With PET-OMat-S+D3(BJ) (machine-learned potential), we obtain for Al<sub>6</sub>P<sub>2</sub>As<sub>3</sub>Sb (space group Cm, monoclinic) a bulk modulus of 74 GPa.

With PET-MAD-S 1.6 (machine-learned potential), we obtain for Li4Br3Cl (space group Pm-3m) an arithmetic mean of the Voigt and Reuss shear moduli of 19.30 GPa, a VRH Young's modulus of 47.49 GPa, a ΔE<sub>mix</sub> vs. Fm-3m LiCl and Fm-3m LiBr of 10.96 meV/atom, a Poisson's ratio ν<sub>H</sub> in the Hill approximation of 0.230, a longitudinal sound velocity v<sub>l</sub> (polycrystalline) of 4.136 km s⁻¹ and a transverse acoustic velocity v<sub>T</sub> in polycrystalline form of 2.449 km s⁻¹.

With DFT (PBEsol), we obtain for Pb<sub>2</sub>HfTiO<sub>6</sub> (space group Pmm2, orthorhombic) a cell parameter a of 4.013 Å, a lattice parameter b of 7.930 Å, a lattice parameter c of 4.213 Å, a mass density of 9.124 g cm⁻³, a mean NN distance of 2.036 Å and a mean interatomic distance between hafnium and its 6 nearest neighbouring atoms of 2.076 Å.

With PET-OMat-S (machine-learned potential), we obtain for a (001)-oriented surface of B1 aluminum nitride (film thickness 12.2 Å) a specific surface energy of 1.28 J/m2.

Calculations on a (10-10)-oriented surface of MoAl<sub>5</sub> (space group P6<sub>3</sub>22, hexagonal) (film thickness 8.5 Å) with DFT (PBEsol) yield an electronic density of states near the Fermi level (within about 0.2 eV) of 0.512 states/eV per atom.

With DFT (PBE), we obtain for a sheet of Sb<sub>4</sub>Se<sub>3</sub>Te<sub>3</sub> (remark: doubtful: it includes the strain energy of another functional's geometry) a heat of formation of -0.11 eV/atom.

With PET-OMAD-S (machine-learned potential), we obtain for a (11-20)-oriented surface of Cd<sub>4</sub>S<sub>3</sub>Se (space group P3m1, trigonal) (film thickness 6.4 Å) a specific surface energy of 0.38 J/m2.

Calculations on TiNb4CN4 (space group C2/m) with SCAN yield an electronic density of states near the Fermi level (within about 0.4 eV) of 0.401 states/eV per atom.